Calculated properties

Crystal & Space group & System & Functional & Remark & Result \\
\hline
step Al(N,N'-dimethylacetamidinate)* → Al* + N,N'-dimethylacetamidinate* on Cu(111) & - & Me-amd: N,N'-dimethylacetamidinate & rev-vdW-DF2 & this method puts whole depositions too far uphill & energy change of the surface reaction, each species adsorbed on its own 1.45 eV \\
amorphous HfO₂ with a surface fluorine density of 6.7 nm⁻² & - & surface Hf atom (bonded to 3 O and 3 F, and to N of the adsorbate; 2.7 Å below the adsorbate-free surface's top heavy atom) beside intact adsorbed NH3, coverage 0.84 per nm² & PBEsol ΔSCF on r²SCAN+rVV10 geometries & its lab check passed, but had no case like this; one small patch, and a learned potential made the glass; the surface is metastable, as it has a lower form; a bond of the surface opens; less sure for a transition metal in a compound & Hf 4f7/2 BE shift from the substrate signal 0.58 eV \\
reaction Ru(cymene)(tmm)* → Ru(cymene)* + tmm* on Ru(0001) precovered with 5.0 O per nm² & - & 1.59 nm² cell, cymene: p-cymene, tmm: trimethylenemethane & optB88-vdW//rev-vdW-DF2 & the same calculation in rev-vdW-DF2 missed its lab check on clean surfaces' barriers; the path may rise further; any barrier to entering the layer is left out; only an estimate, as no saddle converged & E_a,app (from the gas-phase reactant) -0.27 eV \\
cubic SeZn & F-43m, #216 & Zn-site Cu at a perfect (undissociated) screw dislocation, Burgers vector 1/2⟨110⟩, line along ⟨110⟩, lowest core structure found, one defect per 16.0 Å of line & r2SCAN meta-GGA & this method missed its lab check in Si & defect–dislocation binding energy at E_F = E_V + 0.12 eV, positive for attraction 0.41 eV; defect–dislocation binding energy at E_F = E_V + 1.77 eV, positive for attraction 0.24 eV \\
solid Tb(thd)3(C7H10N2) (C7H10N2 has SMILES CN(C)c1ccncc1) & - & molecular crystal, space group P21, 2 formula units per primitive cell & rev-vdW-DF2 & - & ρ 1.341 g/cc; unique-axis length 18.767 angstrom \\
cubic InP & F-43m, #216 & PKA on the In sublattice, bonded to 4 P, 144-atom cell at 0 K, kicked along [-1 -0.72 0.65], 11° from pointing at a bonded neighbour, on a line that passes 0.5 Å from the P atom 2.5 Å ahead & r²SCAN molecular dynamics & not checked against measurements; from the kinematics of one head-on collision with a free atom & minimum incident H ion energy to transfer the threshold displacement energy (any surviving defect) 475 eV; minimum incident He ion energy to transfer the threshold displacement energy (any surviving defect) 126 eV; minimum incident B ion energy to transfer the threshold displacement energy (any surviving defect) 52.1 eV; minimum incident F ion energy to transfer the threshold displacement energy (any surviving defect) 33.7 eV; minimum incident Ar ion energy to transfer the threshold displacement energy (any surviving defect) 21.4 eV; minimum incident As ion energy to transfer the threshold displacement energy (any surviving defect) 17.2 eV \\
reaction MoH2Cp2(g) + 5 O2(g) → Mo(s) + 10 CO(g) + 6 H2(g) & - & - & r²SCAN+rVV10//rev-vdW-DF2 & this method missed its lab check, putting depositions too far uphill & reaction energy (electronic) -7.31 eV; Gibbs free energy of reaction at 200 °C and 1 bar partial pressure of each gas -15.69 eV; Gibbs free energy of reaction at 300 °C and 1 bar partial pressure of each gas -17.16 eV; Gibbs free energy of reaction at 400 °C and 1 bar partial pressure of each gas -18.63 eV \\
thorium diffusion along the Σ11 (113)[1-10] symmetric tilt grain boundary in face-centered cubic iridium & - & - & RPBE & the same calculation in r2SCAN missed its lab check & energy of Th in the substitutional position above its ground-state configuration there 1.50 eV; energy of the Th–vacancy complex on Ir sites above the most stable Th configuration there 0.00 eV \\
six-coordinate site of α-AlF₃(01-12) & - & reaction Al(CO)* + 3 F* → Al vacancy + AlF3(CO)(g) at a top Al atom (originally bonded to 6 F), 1.92 nm² cell & r²SCAN+rVV10 & not checked against measurements; a state may be metastable & desorption energy of the etching product 5.43 eV \\
amorphous In-Ga-O with In:Ga = 2:1 & - & O atom (bonded to 2 In and 1 Ga; 2.91 Å from the defect) at interstitial H (charge -1; as H on metal; nearest metals In at 1.8 Å, In at 2.3 Å, Ga at 2.5 Å, In at 3.2 Å and Ga at 3.5 Å) & r2SCAN meta-GGA & not checked against measurements; a learned potential made the glass; usually not the lowest form at this charge; without the cell's charged background, about 0.2 eV higher per unit of positive charge; with the core hole its sign may differ & O 1s binding energy shift in the initial-state approximation, relative to the O mean in the pristine film -0.28 eV; defect-induced initial-state shift in the O 1s binding energy of the same atom -0.02 eV \\
gas-phase dissociative ionization e⁻ + AsCl2(OiPr) → AsCl(OiPr)⁺ + Cl + 2 e⁻ & - & - & ωB97M-V//ωB97X-D3(BJ) & not checked against measurements & reaction threshold energy from thermochemistry at 0 K 10.90 eV \\
cubic ordered Ga₀.₇₅Al₀.₂₅P & P-43m, #215 & Fe(Al), an ordered alloy & r²SCAN with HSE06 band edges & such peaks were too low in GaN; this method missed its lab check on levels & emission peak energy for radiative electron capture in charge state 0 1.10 eV \\
short-circuited IrAl(001)/wz-Zn₀.₆₇Mg₀.₃₃O(0001)/IrAl(001) heterostructure with each electrode terminated by its Al plane & - & 8 cation planes thick, ordered alloy with zigzag chains of the rarer cation, CsCl-type IrAl strained to fit the film, single domain & PBEsol on r²SCAN+rVV10 geometries & the same calculation in HSE06 missed its lab check; the electrode is strained by up to 6.2%; an interface reacted; a band edge is near the Fermi level in r2SCAN+rVV10, so carriers may spill into the film & Φ_n (P pointing away from the interface) -0.97 eV; Φ_n (P pointing toward the interface) -0.39 eV; hole injection barrier at the electrode from which the polarization points away 2.57 eV; Φ_p (P pointing toward the interface) 1.99 eV \\
bare monoclinic-phase ZrO₂ (001) substrate & - & surface O atom (bonded to 2 Zr, and to Si of the adsorbate; 0.1 Å above the adsorbate-free surface's top heavy atom) beside reacted SiMe3Cl (split into C3H9Si (on O) and Cl (on Zr)), coverage 0.93 per nm² & HSE06 ΔSCF on r²SCAN+rVV10 geometries & its lab check passed, but had no case like this; the surface is metastable, as it has a lower form; other products may be lower & O 1s core-level binding energy (CLBE, from the surface's pre-adsorption vacuum level, aligned to one measured peak) 536.43 eV; O 1s BE shift from the substrate signal 0.75 eV \\
rupture of the Si–H bond in SiH(OH)₂-H on reaction with F⁻ in aqueous medium & - & 3 further explicit waters, etchant at 1 mol/L, associative path & DLPNO-CCSD(T)/CBS//B3LYP-D4 plus ωB97M-V/SMD solvation & this method missed its lab check & relative Gibbs energy of the pre-reactive complex (25 °C, separated reactants as zero) 20.8 kJ/mol; ΔG‡(TS1) vs. separated reactants (Si–F formation, 25 °C) 50.4 kJ/mol; relative Gibbs energy of intermediate 1 (adduct, 25 °C, separated reactants = 0) 31.4 kJ/mol; ΔG_TS2 relative to the free reactants (Si-H breaking, T = 25 °C) 81.4 kJ/mol; relative Gibbs energy ΔG of INT2 (bond cleaved, incoming group bound to the central atom, 25 °C, separated reactants as zero) 58.8 kJ/mol; Gibbs free energy of the product complex relative to the separated reactants at 25 °C -64.0 kJ/mol \\
2×1-reconstructed 3C-SiC(001) surface, otherwise fully H-terminated & - & reaction H2O(g) → OH* + H* (dissociative adsorption) at the two atoms of one dimer (bare Si and bare Si), 1.52 nm² cell & r²SCAN+rVV10 & - & bond distance of the new O-Si bond in the product state 1.64 angstrom; bond distance of the new H-Si bond in the product state 1.49 angstrom \\